DFT results

1. the reaction Co(CH3N(CH3)CH2CHN(CH3)CH3)* → Co* + CH3N(CH3)CH2CHN(CH3)CH3* on Co(0001): optB88-vdW//rev-vdW-DF2 (remark: this method puts whole depositions too far uphill) surface reaction energy ΔE, each adsorbate in its own cell 0.20 eV